{"formula": "VPO5", "sg": "C2/m", "case": "neutral P vacancy, 28-atom cell", "xc": "DFT (PBEsol)", "mean outward shift of the defect site's first shell of neighbours [Å]": -0.397, "largest shift of a host atom [Å]": 1.827}
{"formula": "ordered AlAs0.5P0.5", "sg": "#156", "xc": "DFT-LDA", "volume [Å³/atom]": 21.3}